First-principles data

At the transition-state theory on r²SCAN+rVV10 level, the reaction HfCp(NMe2)3 → C11H22HfN3* + H* (by C-H scission; HfCp(NMe2)3 = (cyclopentadienyl)tris(dimethylamido)hafnium) at a full inhibitor layer of ethanethiol (bound by EtSH → C2H5S* + ½ H2; 6.3 per nm²), less one molecule per cell, on Ru (0001), bare (1.57 nm² periodic slab, gas held at 10 Pa) (remark: not checked against measurements; an unconfirmed saddle; other bonds change too; the inhibitors move aside, over an unknown barrier; with estimated vibrations) shows a decadic logarithm of the reverse reaction rate constant, k in s⁻¹, at 250 °C of 6.4.